{"formula": "bare GaP(110) slab", "case": "etch step *PH2 + *PH → *P + PH3(g) (PH3 forming from PH2 and a neighbouring PH; once the site has reacted with 3 HF), periodic slab with a lateral area of 1.25 nm²", "xc": "RPBE//r2SCAN+rVV10", "remark": "not checked against measurements; other bonds change too; the initial surface may have a lower form", "reaction energy (to the separated products, at the best site found) [eV]": 0.62}
{"formula": "amorphous In-Ga-O with In:Ga = 1:2", "case": "O atom (bonded to 2 In and 2 Ga; 2.74 Å from the defect) at an O vacancy with one H 3.4 Å away (charge +1; as H on metal; the missing O was bonded to 1 In and 3 Ga; the metals nearest to the vacant site are Ga at 1.8 Å, Ga at 2.0 Å, Ga at 2.2 Å, In at 2.7 Å and Ga at 3.3 Å)", "xc": "r2SCAN", "remark": "such values missed their lab check; a learned potential made the glass", "¹⁷O quadrupolar coupling constant C_Q [MHz]": -2.10, "quadrupolar asymmetry": 0.83}
{"formula": "clean β-Ga2O3(010) surface", "case": "F atom (bonded to C; F-C 1.32 Å; one of 3 alike) of intact adsorbed hexafluoroacetylacetone (enol), adsorbed at an areal density of 0.73/nm²", "xc": "PBEsol ΔSCF on r2SCAN+rVV10 geometries", "remark": "its lab check passed, but had no case like this; the surface is metastable, as it has a lower form; at best metastable, as a reacted form is lower; a bond of the surface opens", "F 1s binding energy (referenced to the vacuum level of the adsorbate-free surface, calibrated to one measured line) [eV]": 694.40}
{"formula": "a-In–Ga–Zn–O with cation ratio In:Ga:Zn = 2:1:2", "case": "O atom (bonded to 3 In and 1 Zn; 2.97 Å from the defect) at interstitial H (charge +1; as a hydroxyl; nearest metals Zn at 2.4 Å, Zn at 2.4 Å, In at 2.5 Å, In at 2.6 Å and Ga at 2.7 Å)", "xc": "r2SCAN", "remark": "such values missed their lab check; a learned potential made the glass; the sign means little, as η is near 1", "¹⁷O quadrupolar coupling constant C_Q [MHz]": -1.52, "quadrupolar asymmetry": 0.92}
{"formula": "Si(111), with one H on each top Si atom", "case": "etch step (*Si)SiBr3 + HBr(g) → *SiH + SiBr4(g) (HBr breaking the last Si-Si back bond; once the site has reacted with 2 HBr), 1.15 nm² cell", "xc": "r2SCAN+rVV10", "remark": "its k-points omit Γ, so the gap may be too wide; may include the relief of strain in an etched pit", "highest occupied orbital energy ε_HOMO of the slab relative to E_vac (post-step, any volatile product removed) [eV]": -5.07, "slab LUMO energy vs. vacuum after reaction, with any gas-phase product removed [eV]": -3.58}
{"formula": "reaction Rh(cod)(Cp)* → Rh(cyclo[CH2CH2CHCHCH2CHCHCH])(Cp)* + H* on Rh(211) precovered with 7.9 NH per nm²", "case": "1.78 nm² cell, cod: 1,5-cyclooctadiene", "xc": "r2SCAN+rVV10//rev-vdW-DF2", "remark": "the same calculation in rev-vdW-DF2 missed its lab check on clean surfaces' barriers; the slab's lower magnetic state isn't used", "activation barrier relative to the adsorbed reactant [eV]": 1.19}
{"formula": "an O vacancy in amorphous In-Al oxide (In:Al = 2:1)", "case": "mean over sites", "xc": "HSE06", "remark": "a learned potential made the glass; not checked against measurements", "lowest vacancy hopping barrier for a single hop in the +2 charge state [eV]": 0.59}
{"formula": "Ga segregant at the Ti-terminated Al(111)/TiN(111) coincidence interface", "case": "interfacial solute density of one atom per 0.90 nm², 13:12 surface cells in coincidence at 16.1°, TiN side strained by -1.7% and -1.7%", "xc": "PBEsol", "remark": "not checked against measurements; an idealized interface, with no sites tried inside the TiN", "minimum segregation energy over all sites, relative to a substitutional site in bulk Al (negative if bound) [eV]": -0.23}
{"formula": "cubic magnesium oxide MgO", "sg": "Fm-3m", "case": "scandium–gallium defect pair (ScMg–GaMg), charge +1, spin 1/2, about C2v symmetry, nucleus: Mg with 6 O at 2.07 to 2.11 Å, 4.24 Å from the atom with the most spin, mean of 2 alike", "xc": "DD-PBE0 on HSE06 geometries", "remark": "this charge is never the stable one", "magnesium-25 quadrupole coupling constant eQV_zz/h [MHz]": -1.84, "net spin within the atom's Voronoi cell [electrons]": 0.008}
{"formula": "La2Si2O7 in non-crystalline form", "case": "reaction La-O + H2 → La-H + H-O of one molecule with one La-O bond, at one typical 2.64 Å bond of the attacked LaO8 unit, leaving-group O attached to 1 Si and 3 La, its other bonds at 94°, 98° and 113° to this one", "xc": "PBE0-D3(BJ) on r2SCAN+rVV10 geometries", "remark": "barely checked against measurements; a learned potential made the glass; other bonds change too; probably about 0.2 eV too low, to judge by coupled cluster on molecules; the search is unsure in glasses with a metal; the attacked bond doesn't fully break", "saddle-point energy (isolated molecule + pristine glass taken as zero) [eV]": 1.91, "ΔE‡ relative to the molecule's lowest minimum beside the bond [eV]": 1.91}
{"formula": "SiH3Cl/NbSi2(10-12) (Si termination, CH3O precoverage 7.8 nm⁻²)", "case": "simulation cell of 1.53 nm² in the surface plane", "xc": "RPBE//rev-vdW-DF2", "remark": "the same calculation in rev-vdW-DF2 missed its lab check on clean surfaces; the surface itself rearranges; an adsorbed state may be short-lived; it may split as it lands", "adsorption energy ΔE_ads (exothermic negative) [eV]": 0.12}
{"formula": "Ir", "sg": "Fm-3m", "case": "randomly placed S atoms on Ir sites, 12.0 per 100 lattice sites", "xc": "PBEsol", "remark": "many defects may have changed form on relaxing; not fully relaxed", "typical nearest-neighbour S–S separation [Å]": 3.07, "typical distance d(S–Ir) to the closest Ir atom [Å]": 2.30, "typical nearest-neighbour Ir–Ir separation [Å]": 2.67}
{"formula": "GaN", "sg": "P63mc", "case": "Cd on Ga's site at the threading edge (a-type) dislocation, Burgers vector 1/3⟨11-20⟩, line along [0001], glide plane (1-100), core structure: 5/7 ring, one defect per 10.4 Å of line", "xc": "r2SCAN", "remark": "this method missed its lab check in Si", "segregation energy to the dislocation with EF at VBM + 1.14 eV, sign chosen so that positive means attraction [eV]": 1.54, "segregation energy to the dislocation with EF at VBM + 1.99 eV, sign chosen so that positive means attraction [eV]": 1.40}
{"formula": "first intermediate, In-P oxidation of In(OH)2(H2O)-PH2 (InP cluster) by Br2, aq.", "case": "3 further explicit waters, etchant at 1 mol/L, multistep oxidation; at this point: with the bond whole and no new group other than water on the metal after the oxidant has split", "xc": "B3LYP-D4/C-PCM", "In–P distance to the leaving group [Å]": 2.912}
{"formula": "reaction Ru(cod)(CO)3* → Ru(CO)3* + cod* on Ru(0001) precovered with 7.5 O per nm²", "case": "1.59 nm² cell, cod: 1,5-cyclooctadiene", "xc": "harmonic transition-state theory on optB88-vdW//rev-vdW-DF2", "remark": "the same calculation in rev-vdW-DF2 missed its lab check on clean surfaces' barriers; the barrier may be far too high, as the path may not begin at the reactant's lowest pose; only an estimate, as no saddle converged; may be too fast, as any rise to the separated fragments isn't counted", "common logarithm of the reaction probability per surface collision from the gas phase at 300 °C, layer blocking not included": 0.0}
{"formula": "N dangling bond backed by three Ga, with the N replaced by S, near the HfO2/GaN(0001) interface", "case": "1.2 Å inside GaN from interface 2, HfO2/GaN on the (000-1) N face", "xc": "r2SCAN", "remark": "one site in one model; shallow levels aren't counted", "stable charge state across the GaN band gap [e]": 0.00}